Computed values

Ru incorporated on the Zr sublattice in polar orthorhombic ZrO2 was studied in r²SCAN with HSE06 band edges (remark: such peaks were too low in GaN), where its PL peak position for radiative hole capture by the -1 charge state equals 2.04 eV. Within r²SCAN with HSE06 band edges, Ge on Zr's site in HfZrO4 (P21) (an ordered alloy) (remark: such peaks were too low in GaN) is found to have a PL peak position for radiative hole capture by the -2 charge state of 2.29 eV. Within r²SCAN with HSE06 band edges, Li incorporated on the Si sublattice in 4H-SiC (on the 2a site with 4 C neighbours at a mean 1.88 Å) (remark: such peaks were too low in GaN) is found to have a PL peak position for radiative hole capture by the -2 charge state of 1.52 eV. Within r²SCAN with HSE06 band edges, C incorporated on the O sublattice in monoclinic Ga2O3 (on the 4i site with 3 Ga neighbours at a mean 1.87 Å) (remark: a charge may not be stable; such peaks were too low in GaN) is found to have an Eem (radiative e⁻ capture, initial charge +1) of 0.86 eV.